Computed values

RPBE run on TiFe3Co2 in #65 (remark: doubtful) finished: density of states within about 0.2 eV of the Fermi level = 0.657 states/eV per atom, spin polarisation near the Fermi level = -26.62 %, largest spin moment on one atom = 2.518 μB
DFT-PBEsol run on ordered GaP0.5As0.5 in #156 finished: lattice constant a = 3.909 Å, lattice constant c = 6.447 Å, density = 4.776 g/cm³, mean distance to the nearest neighbour = 2.382 Å, shortest distance from As to its first shell of neighbours = 2.418 Å, longest distance from As to its first shell of neighbours = 2.455 Å
DFT-PBE run on Cu2MgSiS4 in #164 finished: density of states within about 0.2 eV of the Fermi level = 0.428 states/eV per atom
DFT-PBE run on Pd2Ni3 in #12, moments aligned ferromagnetically finished: density of states within about 0.4 eV of the Fermi level = 1.499 states/eV per atom, spin polarisation near the Fermi level = -65.59 %, largest spin moment on one atom = 0.784 μB
DFT-PBEsol run on Heusler TmAu2In in Fm-3m finished: density of states within about 0.2 eV of the Fermi level = 2.531 states/eV per atom, mean Fermi velocity = 1.666 10⁵ m/s, spin polarisation near the Fermi level = -82.32 %, shear modulus (Hill average) = 22.29 GPa, Young's modulus (Hill average) = 61.86 GPa, elastic constant C11 = 109.5 GPa
DFT-PBEsol run on W2O3Te3 in #35 finished: density = 5.631 g/cm³, mean distance to the nearest neighbour = 2.112 Å, lattice constant a = 6.996 Å, lattice constant b = 10.36 Å, lattice constant c = 6.498 Å, mean distance from the Te site to its first shell of neighbours = 2.677 Å
PET-OMat-S (machine-learned potential) run on MnPtGa in #216 (remark: not the ground state) finished: lowest optical phonon at the zone centre (negative if imaginary) = 161.3 cm⁻¹
PET-OMat-S (machine-learned potential) run on ordered HgS0.5Se0.5 in #156 finished: lowest optical phonon at the zone centre (negative if imaginary) = 23.66 cm⁻¹
DFT-PBE run on CoSBr, sheet (remark: doubtful) finished: density of states within about 0.2 eV of the Fermi level = 0.275 states/eV per atom
DFT-PBE run on Mg2Zn2S3Se in Amm2, +1% biaxial strain in the (100) plane finished: longest distance from S to its first shell of neighbours = 2.496 Å, strain normal to the (100) plane = -0.725 %
DFT (r2SCAN) run on W3Mo5N8 in Pmm2, Pmm2 order with 44% unlike pairs finished: density = 11.83 g/cm³, mean distance to the nearest neighbour = 2.151 Å, lattice constant a = 2.838 Å, lattice constant b = 11.47 Å, lattice constant c = 4.931 Å
PBE+D3(BJ) run on InAlS3 in #8, under uniaxial strain of -3% in the [010] direction, other dimensions fixed finished: mean distance to the nearest neighbour = 2.394 Å, shortest distance from In to its first shell of neighbours = 2.453 Å, longest distance from In to its first shell of neighbours = 2.667 Å
DFT (LDA) run on Pb3S2Te in #65 finished: density = 8.131 g/cm³, mean distance to the nearest neighbour = 2.963 Å, lattice constant a = 6.054 Å, lattice constant b = 18.10 Å, lattice constant c = 6.063 Å
PET-OMat-S (machine-learned potential) run on In2As2AlP5 in #160 finished: formation energy = 0.0 eV/atom
DFT-PBEsol run on Hf2CN in #12, ε_[100] = -3%, uniaxial finished: volume = 12 Å³/atom
DFT-PBE run on Hf2TiMoSi4 in #47, under 8 GPa finished: density of states within about 0.2 eV of the Fermi level = 0.623 states/eV per atom
DFT-PBE run on ordered Hf0.25Ti0.75O2 in #12 finished: computed smallest direct gap = 1.966 eV
HSE06@PBE run on LiLa4AuO8 in #65, under uniaxial strain of +4.5% in the [001] direction, other dimensions fixed finished: computed band gap = 3.3 eV
DFT-PBEsol run on GeSiN2O in #9, -1.5% (010) biaxial strain finished: mean in-plane stress, positive in tension = -3.958 GPa
DFT (r2SCAN) run on LaPbAlTiO6 in I-4m2 finished: lattice constant a = 5.461 Å, lattice constant c = 7.722 Å, density = 7.455 g/cm³, mean distance to the nearest neighbour = 2.075 Å
PET-OMat-S (machine-learned potential) run on MoRu2Al in #225, with the lattice vectors of NbRu2Al finished: bulk modulus = 192 GPa
PBEsol+D3 run on In3P2As in #44 finished: bulk modulus = 64 GPa
DFT-PBE run on TiMo3S6Se2, two-dimensional structure finished: lattice constant a = 6.542 Å, lattice constant b = 11.32 Å, mean distance to the nearest neighbour = 2.434 Å, height between the outermost atoms = 3.256 Å, shortest distance from Mo to its first shell of neighbours = 2.406 Å, longest distance from Mo to its first shell of neighbours = 2.554 Å
DFT (LDA) run on Sr2HfRuO6 in #127, +1% (001) biaxial strain finished: density of states within about 0.4 eV of the Fermi level = 0.385 states/eV per atom, energy relative to the unstrained cell = 2.685 meV/atom, mean in-plane stress, positive in tension = 3.655 GPa
hybrid DFT (HSE06) run on InGaO3 in #148, under uniaxial strain of -2.4% in the [1-100] direction, other dimensions fixed finished: computed smallest direct gap = 3.420 eV; vs experiment: unstrained InGaO3 (β-Ga2O3 type, C2/m): band gap = 3.3 eV (approximate)
DFT-PBEsol run on HfCoNi2Si4 in #6, under uniaxial strain of +2% in the [100] direction, other dimensions fixed finished: computed band gap = 0.0 eV
DFT-PBEsol run on Mo2NbN3 in #174, ε_[0001] = +1.5%, uniaxial finished: density of states within about 0.2 eV of the Fermi level = 0.780 states/eV per atom, energy relative to the unstrained cell = 3.136 meV/atom, uniaxial stress, positive in tension = 6.594 GPa
PET-OMat-S (machine-learned potential) run on Hf3V2N5 in #71 finished: shear modulus (Hill average) = 124.3 GPa, Young's modulus (Hill average) = 317.7 GPa, Poisson's ratio (Hill average) = 0.278, longitudinal speed of sound in a polycrystal = 6.069 km/s, transverse speed of sound in a polycrystal = 3.364 km/s, elastic Debye temperature = 506.3 K
DFT-PBE run on In2LiGe in #216 (remark: without LO-TO splitting) finished: highest zone-center phonon frequency = 201 cm-1
MACE-MPA-0 (machine-learned potential) run on orthorhombic LaYO3, initial structure: Pnma finished: formation energy = -3.6 eV/atom
DFT (r2SCAN) run on SnCdBi4Te8, two-dimensional structure finished: mean electron effective mass = 0.12 m_e
PBE0 run on BaNa2S2 in #164 finished: computed band gap = 4.8 eV